Calculated properties

Task: estimate the Boltzmann equation in r2SCAN+rVV10 result for AgHg2AlSe4 in I-42m.
Answer: average relative linewidth ⟨Γ/ω⟩ at room temperature from the r2SCAN phonon Boltzmann equation 13.10 %

Task: estimate the r2SCAN result for Ca4LaTe5 in I4/m.
Answer: modulus of elasticity in shear 26 GPa and modulus of elasticity in tension 66 GPa